DFT results

non-crystalline InGaZnO4, O atom (bonded to 2 Ga and 1 Zn; 3.70 Å from the defect) at interstitial H (charge +1; as a hydroxyl; nearest metals In at 2.4 Å, Zn at 2.5 Å, Zn at 2.6 Å, In at 2.6 Å and Ga at 2.7 Å) by r²SCAN (remark: not checked against measurements; a learned potential made the glass; without the cell's charged background, about 0.2 eV higher per unit of positive charge; with the core hole its sign may differ) => ΔEB(O 1s, initial state) with respect to the pristine-film O average 0.60 eV, O 1s binding energy shift in the initial-state approximation, relative to the same atom without the defect 0.14 eV
amorphous indium-gallium oxide (1:5 In:Ga), In atom (neighbours O at 2.08, 2.10, 2.27 and 2.46 Å; H at 2.19 Å; nearest metal Ga at 2.67 Å; 1.89 Å from the defect) at an O vacancy holding one H (charge 0; as H on metal; the missing O was bonded to 1 In and 2 Ga; nearest metals In at 1.9 Å, Ga at 2.0 Å, Ga at 2.3 Å, Ga at 3.2 Å and Ga at 3.6 Å) by HSE06 on r²SCAN geometries (remark: a learned potential made the glass; this form is never the stable one in HSE06) => local s spin magnetization inside the PAW sphere 0.094 electrons, p spin population ρp inside the atom's PAW sphere 0.067 electrons, l = 2 spin population in the atom's PAW augmentation sphere 0.013 electrons
SiH3F/Mo(111) adsorption system by r²SCAN+rVV10//rev-vdW-DF2 (remark: the same calculation in rev-vdW-DF2 missed its lab check on binding energies; some starts fell apart, so it may be short-lived) => ΔG_ads (harmonic approximation, 200 °C, 10 Pa) -0.61 eV, ΔG_ads (harmonic approximation, 300 °C, 10 Pa) -0.37 eV, ΔG_ads (harmonic approximation, 400 °C, 10 Pa) -0.13 eV
Si (Fd-3m), Ge_Si at the (111) extrinsic stacking fault, net charge 0 e by r²SCAN (VASP) (remark: not checked against measurements; no larger than its uncertainty) => change in fault energy per 1% of sites, estimated for a dilute random solid solution 0.0 mJ/m²
clean (001)-oriented C54 TiSi2 surface, surface Ti atom (bonded to H and 7 Si, and to C and Ga of the adsorbate; level with the adsorbate-free surface's top heavy atom) beside reacted GaMe3 (split into C2H6Ga (on Si and Ti) and CH3 (on Si and Ti)), at a coverage of 0.64/nm² by r²SCAN ΔSCF on r²SCAN+rVV10 geometries (remark: its lab check passed, but had no case like this; the thin slab distorts; the surface is metastable, as it has a lower form; its calibration, in a metal, may not carry over; other products may be lower) => Ti 2p3/2 BE (vs. EF, one-point calibration to experiment) 453.85 eV
O–Os pair (neutral atoms, isolated), head-on impact, CM-frame energies, lowest electronic state obtained by scalar-relativistic ωB97M-V (remark: not checked against measurements; lacks spin-orbit coupling, which matters here) => r_min at 1 eV 1.305 Å, r_min at 3 eV 1.270 Å, r_min at 10 eV 1.185 Å, r_min at 30 eV 1.054 Å, r_min at 100 eV 0.864 Å
α-quartz SiO2 (P3221), B on Si's site next to a vacancy of O, charge 0, spin 1/2, about C1 symmetry, nucleus: O with 1 B at 1.37 Å and 1 Si at 1.62 Å, 4.02 Å from the atom with the most spin by HSE => principal component of A(¹⁷O) with the smallest absolute value -3.15 MHz, ¹⁷O principal hyperfine coupling constant (middle by magnitude) -3.18 MHz, largest-magnitude principal value of the ¹⁷O hyperfine tensor -5.12 MHz, core-polarization contribution to the ¹⁷O isotropic hyperfine coupling constant 0.30 MHz
non-crystalline Al2O3 with 7.2 surface OH groups per square nanometer, reaction O-H* + Ru(EtCp)2 → O-Ru(EtCp)* + EtCpH (Ru(EtCp)2 = bis(ethylcyclopentadienyl)ruthenium) at a full inhibitor layer of acetylacetone (enol) (bound by Hacac + OH* → C5H7O2* + H2O; 3.6 per nm²), lateral cell area 1.11 nm², under 10 Pa of gas by transition-state theory on rev-vdW-DF2//r²SCAN+rVV10 (remark: not checked against measurements; crowded by its periodic images; from a constrained structure, not a true saddle; one patch of a glass that a learned potential made; the final products' energy is unknown; the slab has a lower form; with estimated vibrations) => log10(r_net / s⁻¹) per site at 150 °C, competing reactions neglected -51.0, log10(r_net / s⁻¹) per site at 250 °C, competing reactions neglected -41.8, log10(r_net / s⁻¹) per site at 350 °C, competing reactions neglected -35.4
amorphous indium-zinc oxide (1:3 In:Zn), Zn atom (neighbours O at 1.94, 1.97, 1.99 and 2.09 Å; nearest metal Zn at 2.94 Å; 2.28 Å from the defect) at interstitial H (charge +1; as a hydroxyl; nearest metals Zn at 2.3 Å, Zn at 2.3 Å, Zn at 2.5 Å, Zn at 2.5 Å and In at 2.6 Å) by r²SCAN (remark: not checked against measurements; a learned potential made the glass; without the cell's charged background, about 0.2 eV higher per unit of positive charge; with the core hole its sign may differ) => ΔEB(Zn 1s, initial state) with respect to the pristine-film Zn average 0.21 eV, Zn 1s binding energy shift in the initial-state approximation, relative to the same atom without the defect 0.35 eV
non-crystalline HfO2 with 6.7 surface OH groups per square nanometer, reaction O-H* + HfCp2Cl2 → O-Hf(C5H5)Cl2* + CpH (HfCp2Cl2 = dichlorobis(cyclopentadienyl)hafnium) at a full inhibitor layer of bis(dimethylamino)dimethylsilane (bound by SiMe2(NMe2)2 + H* → SiC4H12N* + C2H7N; 1.7 per nm²), lateral cell area 1.19 nm², under 10 Pa of gas by transition-state theory on r²SCAN+rVV10 (remark: not checked against measurements; from a constrained structure, not a true saddle; includes a rearrangement of the surface; one patch of a glass that a learned potential made; with estimated vibrations) => log10(r_net / s⁻¹) per site at 150 °C, competing reactions neglected -24.6, log10(r_net / s⁻¹) per site at 250 °C, competing reactions neglected -20.4, log10(r_net / s⁻¹) per site at 350 °C, competing reactions neglected -17.4
wz-Al0.75Sc0.25N with Ge and compensating vacancies on 6.25% and 2.08% of the cation lattice sites, respectively, cell and ions relaxed to zero stress, one Al32Sc12Ge3N48 SQS cell, single ferroelectric domain by HSE (remark: not checked against measurements) => e33 piezoelectric coefficient 2.16 C/m2, e31 piezoelectric coefficient -0.56 C/m2, e15 piezoelectric coefficient -0.28 C/m2, e31,f -1.61 C/m2
gas-phase dissociation Te(SiMe3)F⁻ (rearranged) → Te(SiMe3)⁻ + F by ωB97M-V//ωB97X-D3(BJ) (remark: not checked against measurements) => energy of dissociation at 0 K 3.25 eV